{"formula": "clean Ru(0001)", "case": "reaction Hf(NMe2)4 → C8H23HfN4* + H* (by C-H scission; Hf(NMe2)4 = tetrakis(dimethylamido)hafnium) at a full inhibitor layer of ethanol (bound by EtOH → C2H5O* + ½ H2; 5.7 per nm²), less one molecule per cell,, surface cell area 1.57 nm²", "xc": "optB88-vdW//r²SCAN+rVV10", "remark": "not checked against measurements; the inhibitors move aside, over an unknown barrier", "reaction energy (from the separated reactants to the adsorbed products) [eV]": -0.43}
{"formula": "I detachment step Al(N(CH3)2)3I(ad) → Al(N(CH3)2)3(ad) + I(ad) on the Al-terminated theta-CuAl2(001) slab", "xc": "rev-vdW-DF2", "remark": "this method puts whole depositions too far uphill", "reaction energy (each species adsorbed separately) [eV]": 0.12}
{"formula": "reaction NbH3Cp2* → NbH3(cyclo[CCHCHCHCH])(Cp)* + H* on Si-terminated NbSi2(10-12)", "xc": "r²SCAN+rVV10//rev-vdW-DF2", "remark": "this method puts whole depositions too far uphill", "reaction energy (each species adsorbed separately) [eV]": -0.92}
{"formula": "reaction Al(N(CH3)2)2(dmap)* → Al(N(CH3)2)(dmap)* + N(CH3)2* on Al/Ni-terminated NiAl(110)", "case": "dmap: 1-dimethylamino-2-propoxide", "xc": "rev-vdW-DF2", "remark": "this method puts whole depositions too far uphill", "reaction energy (each species adsorbed separately) [eV]": 0.14}
{"formula": "reaction MoCpN(CO)* → MoCpN* + CO* on Mo(110)", "xc": "optB88-vdW//rev-vdW-DF2", "remark": "this method puts whole depositions too far uphill", "reaction energy (each species adsorbed separately) [eV]": 0.74}
{"formula": "a-SiO2 with a surface OH coverage of 4.1 per nm²", "case": "reaction Ru(acac)2(CO)2 → Ru(acac)2(CO)* + CO (Ru(acac)2(CO)2 = bis(acetylacetonato)dicarbonylruthenium), surface cell area 1.45 nm²", "xc": "ωB97M-V//r²SCAN+rVV10", "remark": "not checked against measurements; one patch of a glass that a learned potential made; the slab has a lower form", "reaction energy (from the separated reactants to the adsorbed products) [eV]": -0.33, "reaction energy (from the separated reactants to the separated products) [eV]": -0.11, "desorption energy of the gaseous product [eV]": 0.22}
{"formula": "*OCHC(O)O + *O → *OC(O)CO + *OH on Cu(111)", "xc": "rev-vdW-DF2", "remark": "not checked against measurements", "reaction energy (each species adsorbed separately) [eV]": 0.10}
{"formula": "dissociation of adsorbed C2H2 into CHC* and H* on Si-terminated t-WSi2(112) (tetragonal)", "xc": "r²SCAN+rVV10//rev-vdW-DF2", "remark": "not checked against measurements", "reaction energy (each species adsorbed separately) [eV]": -0.39}
{"formula": "reaction Ta((CH3)3CN)(N(CH3)2)3* + H* → Ta((CH3)3CN)(N(CH3)2)2* + HN(CH3)2* on Al-terminated Al3Ta(110)", "xc": "RPBE//rev-vdW-DF2", "remark": "this method puts whole depositions too far uphill", "reaction energy (each species adsorbed separately) [eV]": -1.23}
{"formula": "amorphous Si3N4, surface groups: 4.3 NH2/nm² + 4.3 NH/nm²", "case": "reaction N-H* + Mo(NtBu)2(NMe2)2 → N-Mo(NtBu)(NHtBu)(NMe2)2* (Mo(NtBu)2(NMe2)2 = bis(tert-butylimido)bis(dimethylamido)molybdenum), surface cell area 2.33 nm²", "xc": "ωB97M-V//r²SCAN+rVV10", "remark": "not checked against measurements; its edge-sharing tetrahedra may be unusually reactive; one patch of a glass that a learned potential made; the slab has a lower form", "reaction energy (from the separated reactants to the adsorbed products) [eV]": -0.72}
{"formula": "the reaction SiHF3* → SiHF2* + F* on Si/Ti-terminated C54-TiSi2(131) (axes a < b < c)", "xc": "rev-vdW-DF2", "remark": "not checked against measurements", "reaction energy (each species adsorbed separately) [eV]": -0.79}
{"formula": "the reaction CH* → C* + H* on Si-terminated PtSi(011) (axes b < a < c)", "xc": "RPBE//rev-vdW-DF2", "remark": "not checked against measurements; the surface itself rearranges", "reaction energy (each species adsorbed separately) [eV]": 0.64}
{"formula": "hydrogen-terminated Si(001)-2×1 surface", "case": "reaction H(g) + H* → H2(g) (abstraction by a radical) at a surface Ge atom next to Ge, 2.36 nm² supercell", "xc": "HSE06-D3(BJ)//r²SCAN+rVV10", "remark": "not checked against measurements", "reaction energy (from the separated reactants to the separated products) [eV]": -1.36, "reaction energy (from the separated reactants to the adsorbed products, before desorption) [eV]": -1.40, "desorption energy of the gaseous product [eV]": 0.04}
{"formula": "*SiF2CH3 → *SiFCH3 + *F on Mo3Si(110) (Si-terminated)", "xc": "r²SCAN+rVV10//rev-vdW-DF2", "remark": "not checked against measurements", "reaction energy (each species adsorbed separately) [eV]": 0.20}
{"formula": "otherwise hydrogen-covered silicon (001)-(2×1) surface", "case": "reaction GeH2(g) → GeH2* (addition to dangling bonds; the Ge atom bridges the two sites) at the two atoms of one dimer (bare Si and bare Si), 2.36 nm² supercell", "xc": "RPBE//r²SCAN+rVV10", "remark": "not checked against measurements", "reaction energy (from the separated reactants to the product) [eV]": -2.40}
{"formula": "reaction dmap* → CH3N(CH3)CH2C(CH3)O* + H* on Ni/Si-terminated NiSi(010) (axes b < a < c)", "case": "dmap: 1-dimethylamino-2-propoxide", "xc": "RPBE//rev-vdW-DF2", "remark": "not checked against measurements", "reaction energy (each species adsorbed separately) [eV]": -0.15}
{"formula": "*TiBr3 → *TiBr2 + *Br on Al3Ti(110) (Al-terminated)", "xc": "r²SCAN+rVV10//rev-vdW-DF2", "remark": "this method puts whole depositions too far uphill; may include the slab's own magnetism; the program warned about an electronic state", "reaction energy (each species adsorbed separately) [eV]": 0.20}
{"formula": "the reaction Ru(Me-amd)2* → Ru(CH3NC(CH3)NCH2)(Me-amd)* + H* on Al-terminated RuAl(100)", "case": "Me-amd: N,N'-dimethylacetamidinate", "xc": "rev-vdW-DF2", "remark": "this method puts whole depositions too far uphill", "reaction energy (each species adsorbed separately) [eV]": -0.07}
{"formula": "decomposition of surface-bound HCOOH to surface-bound HCOO and H on Rh(111) with 9.9 coadsorbed CO per nm²", "case": "supercell area of 1.01 nm²", "xc": "RPBE//rev-vdW-DF2", "remark": "not checked against measurements", "reaction energy (each species adsorbed separately) [eV]": 0.64}
{"formula": "amorphous HfO2 with 6.7 OH per nm²", "case": "reaction O-H* + Hf(MeCp)2Me(OMe) → O-Hf(MeCp)2Me* + MeOH (Hf(MeCp)2Me(OMe) = methoxo(methyl)bis(methylcyclopentadienyl)hafnium) at a full inhibitor layer of butylphosphonic acid (bound by BuPO3H2 + OH* → PC4H10O3* + H2O; 3.3 per nm²), less one molecule per cell,, 1.19 nm² cell", "xc": "ωB97M-V//r²SCAN+rVV10", "remark": "not checked against measurements; a product has no bond to the surface, and might desorb; one patch of a glass that a learned potential made", "reaction energy (from the separated reactants to the adsorbed products) [eV]": -0.59, "reaction energy (from the separated reactants to the separated products) [eV]": 0.07}
{"formula": "reaction iPr-amd* → CH3CH(CH3)NCCH3* + CH3CH(CH3)N* on Si-terminated CoSi2(111)", "case": "iPr-amd: N,N'-diisopropylacetamidinate", "xc": "r²SCAN+rVV10//rev-vdW-DF2", "remark": "not checked against measurements", "reaction energy (each species adsorbed separately) [eV]": -0.04}
{"formula": "the reaction RuCl* → Ru* + Cl* on Ru/Si-terminated CsCl-type RuSi(110)", "xc": "rev-vdW-DF2", "remark": "this method puts whole depositions too far uphill", "reaction energy (each species adsorbed separately) [eV]": 0.81}
{"formula": "SiF2I* → SiFI* + F* on Co/Si-terminated CoSi(100)", "xc": "optB88-vdW//rev-vdW-DF2", "remark": "not checked against measurements", "reaction energy (each species adsorbed separately) [eV]": 0.60}
{"formula": "reaction Al(C2H5)2(Cp)* → Al(C2H5)(Cp)* + C2H5* on Al/Sc-terminated Al3Sc(111)", "xc": "r²SCAN+rVV10//rev-vdW-DF2", "remark": "this method puts whole depositions too far uphill", "reaction energy (each species adsorbed separately) [eV]": -0.06}
{"formula": "the reaction CH3CH2CH2CH2* → CH3CH2CH2CH* + H* on Ir(211)", "xc": "rev-vdW-DF2", "remark": "not checked against measurements", "reaction energy (each species adsorbed separately) [eV]": -0.55}
{"formula": "the reaction cyclo[CH(SiCl3)CHCHCHCH]* → (Cp)* + SiCl3* on Si-terminated tetragonal MoSi2(112)", "xc": "r²SCAN+rVV10//rev-vdW-DF2", "remark": "not checked against measurements; the surface itself rearranges", "reaction energy (each species adsorbed separately) [eV]": -0.11}